Calculated properties

With rev-vdW-DF2//r2SCAN+rVV10, we obtain for the reaction La-O-H* + LaCp3 → La-O-La(C5H5)2* + CpH (next cycle's ligand exchange; following O-H* + LaCp3 → O-La(C5H5)2* + CpH and then O-La(C5H5)2* + H2O → O-La(C5H5)(OH)* + CpH and then O-La(C5H5)(OH)* + H2O → O-La(OH)2* + CpH; the grafted La is bonded to two O and two OH of the surface) on SiO2(101) (α-cristobalite, 4.9 single silanols/nm²) (simulation cell of area 1.63 nm²) (remark: not checked against measurements; the reference surface relaxed to a lower form; the starting fragment isn't quite the equation's) a reactant adsorption energy (negative if bound) of -1.49 eV, a ΔE_rxn (separated reactants → separated products) of -0.76 eV, a ΔE (separated reactants → adsorbed products, before desorption) of -1.18 eV and a ΔE for desorption of the volatile product of 0.42 eV.